Computed values

H at the asymmetric 31° grain boundary (-5 -3 4)/(-3 2 1) in θ-CuAl2, lowest arrangement found, 3.63 solute atoms per nm²; DFT-r2SCAN (remark: not checked against measurements); average segregation energy per solute atom relative to the most stable site in bulk CuAl2 (negative if bound): -0.19 eV